We ran DFT-PBEsol on C₄MoSi₂Ti in P3m1 (at 16 GPa) (remark: without LO-TO splitting) and found that its highest Γ-point phonon frequency is 833 1/cm.
When GePb₅Sn₂ in Pm (+3% biaxial strain in the (001) plane) is calculated with DFT-PBEsol (remark: without LO-TO splitting), the highest Γ-point phonon frequency is 164 1/cm.
When Al₃Ga₂N₅ in I4/mmm (at 2 GPa) is calculated with DFT-r2SCAN (remark: without LO-TO splitting), the highest Γ-point phonon frequency is 807 1/cm.
When 2H-NbSe₂ in P6₃/mmc (+3% biaxial strain in the (0001) plane) is calculated with DFT (LDA) (remark: without LO-TO splitting), the highest Γ-point phonon frequency is 276 1/cm.
When As₅Ga₆InSb₂ in Imm2 (+1% biaxial strain in the (001) plane) is calculated with PET-OMAD-S (machine-learned potential) (remark: without LO-TO splitting), the highest Γ-point phonon frequency is 251 1/cm.
We ran PET-OMat-S (machine-learned potential) on Cu₂FeZn₄ in I4/mmm (remark: without LO-TO splitting) and found that its highest Γ-point phonon frequency is 266 1/cm.
We ran PET-OMAD-S (machine-learned potential) on Ba₃Mg₂Zn in P4/mmm (remark: without LO-TO splitting) and found that its highest Γ-point phonon frequency is 154 1/cm.
When CdMg₂Sc₆Zn₃ in Cmmm is calculated with DFT-r2SCAN (remark: without LO-TO splitting), the highest Γ-point phonon frequency is 266 1/cm.
We ran DFT-r2SCAN on Nb4Rh4SbP3 in P-43m (remark: without LO-TO splitting) and found that its highest Γ-point phonon frequency is 289 1/cm.
We ran DFT-r2SCAN on BaCd₂O₄Rb₂ in C2/m (remark: without LO-TO splitting) and found that its highest Γ-point phonon frequency is 487 1/cm.
When Ti6Al2P in P-62m is calculated with PET-OMat-S (machine-learned potential) (remark: without LO-TO splitting), the highest Γ-point phonon frequency is 417 1/cm.
When GaIn₃Se₄ in R3m is calculated with r²SCAN+D3(BJ) (remark: without LO-TO splitting), the highest Γ-point phonon frequency is 262 1/cm.
We ran rVV10 on F₄Ge in I4̄3m (remark: without LO-TO splitting) and found that its highest Γ-point phonon frequency is 699 1/cm.
We ran DFT-HSE06 on baddeleyite-type TiO2 in P21/c (+1.5% biaxial strain in the (001) plane) (remark: without LO-TO splitting) and found that its highest Γ-point phonon frequency is 803 1/cm. Experimentally, unstrained TiO2 (rutile, P42/mnm) has a highest zone-centre phonon of 826 cm⁻¹ (single crystal, B2g mode).
We ran DFT-PBEsol on H₄KPt₂Rb₃ in P4̄m2 (-0.8% uniaxial strain along [100]) (remark: without LO-TO splitting) and found that its highest Γ-point phonon frequency is 2005 1/cm.
When Al₄AsN₂P in P3m1 (on the lattice of Ga4N2PAs) is calculated with DFT-r2SCAN (remark: without LO-TO splitting), the highest Γ-point phonon frequency is 705 1/cm.